InGaZnO4 in the amorphous phase, Ga atom (bonded to 4 O; 3.84 Å from the defect) at interstitial H (charge -1; as H on metal; nearest metals Zn at 1.7 Å, In at 1.9 Å, Zn at 2.7 Å, In at 2.9 Å and Ga at 3.3 Å) by LAK on r²SCAN geometries (remark: such values missed their lab check; a learned potential made the glass; usually not the lowest form at this charge; includes a lasting rearrangement of the glass) → quadrupole coupling C_Q of ⁷¹Ga 12.5 MHz
Ga2O3 in the amorphous phase, Ga atom (bonded to 5 O; 2.85 Å from the defect) at interstitial H (charge -1; as H on metal; nearest metals Ga at 1.6 Å, Ga at 2.8 Å, Ga at 2.9 Å, Ga at 3.0 Å and Ga at 3.2 Å) by HSE06 on r²SCAN geometries (remark: such values missed their lab check; a learned potential made the glass; usually not the lowest form at this charge) → quadrupole coupling C_Q of ⁷¹Ga -13.6 MHz